First-principles data

| Compound | Symmetry | Method | Result |
|---|---|---|---|
| NaTl2AgSe2 | Ibam, No. 72 | r2SCAN+rVV10 | average net Bader charge per Na atom 0.82 e; average net Bader charge per Tl atom 0.47 e; average net Bader charge per Ag atom 0.23 e; average net Bader charge per Se atom -1.00 e |
| Ag8BiSe6 | R-3, No. 148 | DFT (r2SCAN) | Vzz at the Bi nucleus 10.7 ×10²¹ V/m²; electric field gradient asymmetry η at the bismuth nucleus 0.00; magnitude of e²qQ/h at the Bi site 109 MHz; frequency of the uppermost Bi NQR line 18.2 MHz; Vzz at the Se nucleus -8.85 ×10²¹ V/m²; electric field gradient asymmetry η at the selenium nucleus 0.42 |
| Sr2PoBr2 | P-3m1 | r2SCAN+rVV10 | energy spacing of the two uppermost valence bands 0.00 eV |
| SrPd2In2 | I4/mmm, No. 139 | DFT (r2SCAN) | shortest Pd–In bond length 2.64 Å; shortest Sr–Pd bond length 3.45 Å |
| Ba6Tc2ON6 | R-3, No. 148 | DFT (r2SCAN) | average net Bader charge per Ba atom 1.37 e; average net Bader charge per Tc atom 1.07 e; average net Bader charge per O atom -1.45 e; average net Bader charge per N atom -1.43 e |
| PbTcO4F | C2/m | r2SCAN+rVV10 shifted to the HSE06 gap | energy at which direct absorption first reaches 1 per micrometre 3.51 eV; calculated absorption edge offset above Eg 0.19 eV; energy at which direct absorption first reaches 10 per micrometre 3.70 eV; direct absorption coefficient at 589 nm 0.00 per μm; η_max of an ideal 0.5 μm thick solar cell (direct transitions only) 1.1 % |
| Ca2Ni3SnGe | Pmma, No. 51 | DFT (r2SCAN) | Vzz at the Sn nucleus 17.3 ×10²¹ V/m²; electric field gradient asymmetry η at the tin nucleus 0.97; Vzz at the Ge nucleus 7.26 ×10²¹ V/m²; electric field gradient asymmetry η at the germanium nucleus 0.90; magnitude of e²qQ/h at the Ge site 34.4 MHz; frequency of the uppermost Ge NQR line 5.34 MHz |
| Ba2Zn4GaSi3 | P-4m2, No. 115 | DFT (r2SCAN) | shortest Zn–Si bond length 2.56 Å; shortest Zn–Ga bond length 2.62 Å; shortest Ba–Si bond length 3.36 Å |